Computed values

InAuSc2 (space group No. 123), P = 1 GPa by PBEsol (remark: doubtful) => Fermi velocity averaged over the Fermi surface 3.194 10⁵ m/s
Hf5TiSn2 (space group I4/mmm) by HSE06 => E_f -0.24 eV/atom
GaInCu2Se2S2 (space group No. 42) by SevenNet-l3i5 (machine-learned potential) (remark: without LO-TO splitting) => top zone-centre optical mode 296 cm^-1
scheelite-type lead molybdenum oxide by r2SCAN => lowest Γ-point phonon frequency excluding acoustic modes (imaginary reported as negative) 60.33 cm^-1, directionally averaged lattice thermal conductivity κ_L at 300 K 1.306 W m⁻¹ K⁻¹, κ_L perpendicular to c at 300 K 1.381 W m⁻¹ K⁻¹, c-axis phonon thermal conductivity κ_ph at T = 300 K 1.155 W m⁻¹ K⁻¹, mean κ_lat of the monoisotopic crystal at T = 300 K 1.310 W m⁻¹ K⁻¹ [measured: thermal conductivity = 1.5 W/(m K) (same along a and c), thermal conductivity = 1.5 W/(m K) (scheelite, single crystal, 298 K), thermal conductivity = 1.5 W/(m K) (along c)]
BeK2Rb2AsP (space group No. 160), under uniaxial strain of -2% in the [11-20] direction by r2SCAN (remark: without LO-TO splitting) => top zone-centre optical mode 838 cm^-1
Al6As5Sb (space group No. 156) by M06-2X => calculated smallest direct gap 3.526 eV
Zn2SrBaO2S2 (space group No. 156) by MACE-MPA-0 (machine-learned potential) => lowest Γ-point phonon frequency excluding acoustic modes (imaginary reported as negative) 51.05 cm^-1
RuFeCaGe2 (space group No. 119) by HSE06 => DOS within ~0.2 eV of E_F 0.252 states/eV per atom, spin polarisation in the vicinity of the Fermi level 25.30 %, arithmetic mean of the Voigt and Reuss shear moduli 61.88 GPa, Young's modulus (Voigt–Reuss–Hill average) 155.7 GPa, single-crystal elastic constant C11 177.2 GPa, single-crystal elastic constant C12 74.29 GPa
InKC2O6 (space group No. 148), biaxial ε_∥ = +0.8%, (0001) plane by TM => calculated band gap 3.60 eV
NaGaS2 (space group I4/mcm) by HISS => K_0 36 GPa
BaSrTlTaO6 (space group F-43m) by r²SCAN+D3(BJ)-ATM (remark: doubtful: the cell and its end members may not have kept one structure) => formation energy referenced to the Fm-3m phases of Sr2TlTaO6 and Ba2TlTaO6 3.094 meV atom⁻¹
Al4NiLaGe2 (space group No. 166), biaxial ε_∥ = -1%, (0001) plane by PBEsol => lowest Γ-point phonon frequency excluding acoustic modes (imaginary reported as negative) 85.10 cm^-1